Calculations on a random alloy of Sr0.167Ba1.833Ti6O13 (C2/m) with r2SCAN+U yield a mean sizes of spin moments in atomic spheres (Ti) of 0.16 μB. With DFT (r2SCAN), we obtain for a random alloy of Mn0.75Hf0.25CoGe (Pnma) a mean sizes of spin moments in atomic spheres (Hf) of 0.11 μB, a mean sizes of spin moments in atomic spheres (Mn) of 3.66 μB, a mean sizes of spin moments in atomic spheres (Co) of 0.75 μB and a mean sizes of spin moments in atomic spheres (Ge) of 0.06 μB. With DFT (r2SCAN), we obtain for a randomly substituted solid solution of Hf0.875Cr0.125O2 (P2_1/c, #14) a mean sizes of spin moments in atomic spheres (Cr) of 1.68 μB. With DFT (r2SCAN), we obtain for a randomly substituted solid solution of RhAl0.75Mn0.25 (Pm-3m, #221) a mean sizes of spin moments in atomic spheres (Rh) of 0.11 μB and a mean sizes of spin moments in atomic spheres (Mn) of 3.93 μB. With r2SCAN+U, we obtain for a randomly substituted solid solution of YCr0.5P0.5O4 (I4_122, #98) a mean sizes of spin moments in atomic spheres (Cr) of 0.78 μB. With r2SCAN+rVV10, we obtain for a randomly substituted solid solution of Pb0.733Rh0.267Se (Fm-3m, #225) (remark: The cell didn't keep the structure that is given, since its atoms moved up to 1.4 Å from their sites and it was strained by 7%, so its values are those of a distorted form) a mean sizes of spin moments in atomic spheres (Rh) of 0.15 μB. Calculations on a randomly substituted solid solution of Sr3V0.5Mn1.5O7 (I4/mmm, #139) with r2SCAN+U yield a mean sizes of spin moments in atomic spheres (Mn) of 2.69 μB. With r2SCAN+rVV10, we obtain for a randomly substituted solid solution of Bi2Ge0.25Mn0.75Te4 (R-3m, #166) a mean sizes of spin moments in atomic spheres (Mn) of 4.46 μB. Calculations on a randomly substituted solid solution of (Ni0.875Mg0.125)2GeO4 (Fd-3m, #227) with r2SCAN+U yield a mean sizes of spin moments in atomic spheres (Ni) of 1.70 μB and a mean sizes of spin moments in atomic spheres (O) of 0.06 μB. Calculations on a randomly substituted solid solution of Gd0.375Sc0.625AlO3 (Pnma, #62) with DFT (r2SCAN) yield a mean sizes of spin moments in atomic spheres (Gd) of 6.83 μB. With DFT (r2SCAN), we obtain for a random alloy of Fe3B0.5C0.5 (Pnma) a mean sizes of spin moments in atomic spheres (Fe) of 2.44 μB, a mean sizes of spin moments in atomic spheres (B) of 0.20 μB and a mean sizes of spin moments in atomic spheres (C) of 0.17 μB. Calculations on a randomly substituted solid solution of Sn0.762Nb0.238Se2 (P-3m1, #164) with r2SCAN+rVV10 yield a mean sizes of spin moments in atomic spheres (Nb) of 0.14 μB.